DFT results

Task: estimate the r2SCAN+D3(BJ) result for Te_Se in iron rhodium selenide FeRhSe2 [P-4m2] (12.5% Te).
Answer: D(E) averaged from about 0.4 eV below to about 0.4 eV above EF 0.790 states/eV per atom, spin polarisation near the Fermi level 12.90 % and maximum local spin moment 3.164 Bohr magnetons

Q: What does optB88-vdW give for neutral V_Si (site 4 of 8) in GeSi4C2 [Cm] (42-atom cell)?
A: The D(E) averaged from about 0.4 eV below to about 0.4 eV above EF is 0.167 states/eV per atom.

Task: estimate the DFT (r2SCAN) result for intermetallic YAu [P21/m].
Answer: D(E) averaged from about 0.4 eV below to about 0.4 eV above EF 0.683 states/eV per atom

Task: estimate the DFT (PBEsol) result for MnCu5Ge2 [Amm2] (remark: not the ground state).
Answer: D(E) averaged from about 0.4 eV below to about 0.4 eV above EF 0.442 states/eV per atom, spin polarisation near the Fermi level -16.70 %, maximum local spin moment 3.029 Bohr magnetons and mixing enthalpy with respect to P63/mmc Mn3Ge and P63/mmc Cu3Ge 49.85 meV per atom

Q: What does hybrid DFT (HSE06) give for Ti_Cu in L10 AuCu (1 in 16)?
A: The D(E) averaged from about 0.4 eV below to about 0.4 eV above EF is 0.260 states/eV per atom.

Task: estimate the HISS result for Cl_Se in parkerite-type Rh3Bi2Se2 (1 in 8).
Answer: D(E) averaged from about 0.4 eV below to about 0.4 eV above EF 0.327 states/eV per atom

Q: What does DFT-LDA give for intermetallic IrPtSn4 [P4/mmm] (remark: doubtful)?
A: The D(E) averaged from about 0.4 eV below to about 0.4 eV above EF is 0.302 states/eV per atom.

Q: What does hybrid DFT (HSE06) give for neutral Ag_Ni in intermetallic Ni3AgIn2 [P-6m2] (36-atom cell)?
A: The D(E) averaged from about 0.4 eV below to about 0.4 eV above EF is 0.397 states/eV per atom.

Q: What does DFT (r2SCAN) give for Sc5SiSe5 [C2/m]?
A: The D(E) averaged from about 0.4 eV below to about 0.4 eV above EF is 0.240 states/eV per atom.

Q: What does hybrid DFT (HSE06) give for neutral Ti_Ta (site 2 of 3) in tantalum titanium carbide Ta2TiC3 [Pmmm] (48-atom cell)?
A: The D(E) averaged from about 0.4 eV below to about 0.4 eV above EF is 0.253 states/eV per atom.

Task: estimate the r2SCAN+rVV10 result for Ag_Au (next to 4 Al, 1 Au and 5 Mn) in intermetallic Mn2Au3Al [P4mm] (1 in 12).
Answer: D(E) averaged from about 0.4 eV below to about 0.4 eV above EF 0.303 states/eV per atom, spin polarisation near the Fermi level -9.87 %, total magnetization of the cell 34.68 Bohr magnetons and maximum local spin moment 4.290 Bohr magnetons

Q: What does BEEF-vdW give for Sc7As2Te2 [Imm2] (remark: doubtful: the average over energy may be far from the value at the Fermi level itself, and can even change the other way)?
A: The D(E) averaged from about 0.4 eV below to about 0.4 eV above EF is 1.023 states/eV per atom.

Task: estimate the r2SCAN+rVV10 result for Li_Ag (next to 4 Ag and 12 Au) in intermetallic SrAu8Ag3 [Cm] (16.7% Li).
Answer: D(E) averaged from about 0.4 eV below to about 0.4 eV above EF 0.263 states/eV per atom

Q: What does hybrid DFT (HSE06) give for Se (selenium) [Pm-3m]?
A: The D(E) averaged from about 0.4 eV below to about 0.4 eV above EF is 0.441 states/eV per atom.

Task: estimate the r2SCAN+SOC result for the strontium copper platinum germanide SrCuPtGe2 [I-4m2].
Answer: D(E) averaged from about 0.4 eV below to about 0.4 eV above EF 0.443 states/eV per atom

Task: estimate the HSE12s result for Cd_Zn (site 3 of 5) in intermetallic Ca2Zn7In [C222] (1 in 21).
Answer: D(E) averaged from about 0.4 eV below to about 0.4 eV above EF 0.367 states/eV per atom

Q: What does optB88-vdW give for a neutral Si-on-Pd antisite (5-fold site) in Sr2Pd3AlSi4 [P-4m2] (30-atom cell)?
A: The D(E) averaged from about 0.4 eV below to about 0.4 eV above EF is 0.346 states/eV per atom.

Q: What does r2SCAN+rVV10 give for neutral V_Ni in zirconium platinum nickel silicide Zr2Pt3NiSi4 [P-4m2] (40-atom cell) (remark: doubtful: the average over energy may be far from the value at the Fermi level itself, and can even change the other way)?
A: The D(E) averaged from about 0.4 eV below to about 0.4 eV above EF is 0.329 states/eV per atom.

Task: estimate the DFT-LDA result for Ge10Si3C3 [P3m1].
Answer: D(E) averaged from about 0.4 eV below to about 0.4 eV above EF 0.168 states/eV per atom

Q: What does DFT (r2SCAN) give for Al_Zn (site 1 of 2) in intermetallic Ca2Zn3 [Immm] (16.7% Al)?
A: The D(E) averaged from about 0.4 eV below to about 0.4 eV above EF is 0.455 states/eV per atom.

Q: What does vdW-DF2 give for intermetallic MnCoNi2 [P4/mmm]?
A: The D(E) averaged from about 0.4 eV below to about 0.4 eV above EF is 1.314 states/eV per atom, the spin polarisation near the Fermi level is 24.18 % and the maximum local spin moment is 2.514 Bohr magnetons.

Task: estimate the DFT (PBEsol) result for intermetallic Pt2Mg3 [C2/m].
Answer: D(E) averaged from about 0.4 eV below to about 0.4 eV above EF 0.372 states/eV per atom

Q: What does DFT (PBEsol) give for Y3RhAlIn2Ge2 [Ama2]?
A: The D(E) averaged from about 0.4 eV below to about 0.4 eV above EF is 0.323 states/eV per atom and the mixing enthalpy with respect to P-62m Y3RhAl3Ge2 and P-62m Y3RhIn3Ge2 is 2.476 meV per atom.

Task: estimate the DFT (PBEsol) result for neutral Ni_Pd in palladium nickel sulfide PdNi2S4 [I41/amd] (28-atom cell).
Answer: D(E) averaged from about 0.4 eV below to about 0.4 eV above EF 0.573 states/eV per atom